DFT results

1. a single N adatom on Fe(100): RPBE shortest distance to an Fe atom at the transition state of the lowest-barrier hop 1.81 Å, perpendicular height at the transition state for the most favourable hop, referenced to the clean surface's highest atom 0.23 Å, QTAIM (Bader) charge at the saddle point of the lowest-barrier hop -1.15 e, absolute Hirshfeld spin moment of the adatom at the saddle point of the easiest hop 0.04 Bohr magnetons